Calculated properties

At the r²SCAN level, Cl_i in a-InGaZnO₄ (quench rate 270 K/ps) (charge -1, as a chloride ion, with Cl bonded to Zn at 2.47 Å, Zn at 2.52 Å, Ga at 2.53 Å) (remark: a learned potential made the glass) shows a highest harmonic frequency from a partial Hessian of the defect atoms only of 266 cm^-1 and a Bader charge q_Bader of that Cl of -0.69 e.

At the optB88-vdW//rev-vdW-DF2 level, the overall reaction Ru(CH₂CHCHCH₂)(CO)₃(g) + (3/4) CH₃CH₂OH(g) → Ru(s) + (1/4) CH₂CHCHCH₂(g) + (3/4) CH₃CHO(g) + 3 CH₂CO(g) (remark: this method missed its lab check, putting depositions too far uphill) shows a ΔE_elec of reaction of 3.23 eV, a free energy of reaction, ΔG_r, at 200 °C and a partial pressure of 1 bar for each gas of 1.17 eV, a free energy of reaction, ΔG_r, at 300 °C and a partial pressure of 1 bar for each gas of 0.80 eV and a free energy of reaction, ΔG_r, at 400 °C and a partial pressure of 1 bar for each gas of 0.43 eV.

At the rev-vdW-DF2//r²SCAN+rVV10 level, the reaction H(surface) + 1/2 Cl2(g) → Cl(surface) + 1/2 H2(g) on Si(100)-(2×1), with one H on each dimer atom, after replacing 5.1 H per nm² by Cl (1.18 nm² cell) (remark: r2SCAN+rVV10 missed its lab check on metals) shows a coverage-averaged reaction energy, 0 → this coverage of -1.68 eV.

According to PBE0-D3(BJ)//ωB97X-D3(BJ), gaseous Fe(O2CH)2⁺ (sextet, cation of: bis(formato)iron) has a quartet-state electronic energy with respect to the sextet state of 0.40 eV.